HSE06 predicts that a V_O–F complex near the Si(001)/Si$_4$O$_5$N$_2$ interface (at a depth of 0.3 Å in amorphous Si$_4$O$_5$N$_2$ from interface 1) (remark: one site in one model; its depth differs with its charge; not checked against measurements) has a binding energy (positive if bound) relative to interstitial F 4.7 Å into the amorphous Si4O5N2 (Fermi level at the VBM of Si) of 1.92 eV.